We ran PBEsol on a tellurium substitutional on arsenic (site 1 of 6) in ordered Ga0.875Al0.125As (Pm) (1 in 16) (remark: doubtful) and found that its substitution energy is 0.9 eV.

We ran PBEsol on an indium substitutional on lead in CdPbSe2 (R-3m) (1 in 7) (remark: doubtful) and found that its substitution energy is 0.3 eV.

When Al substituting for Si (site 2 of 4) in SiO2 (P1) (1 in 8) is calculated with MACE-MPA-0 (machine-learned potential), the substitution energy is 1.5 eV.

When Ge substituting for Al (next to 9 Al and 3 Mo) in MoAl5 (P-1) (1 in 30) is calculated with PET-OMat-S (machine-learned potential), the substitution energy is 0.6 eV.